{"formula": "ordered Sr₀.₅Ca₀.₅I₂", "sg": "P2/m, no. 10", "case": "tellurium substitutional on iodine (next to 1 Ca and 2 Sr), 1 in 16", "xc": "r2SCAN+D3(BJ)", "net spin magnetisation per cell [μ_B]": 1, "maximum local spin moment [μ_B]": 0.613}
{"formula": "Y₂Cu₂Ga", "sg": "Immm, no. 71", "xc": "PET-OMAD-S (machine-learned potential)", "incompressibility [GPa]": 80}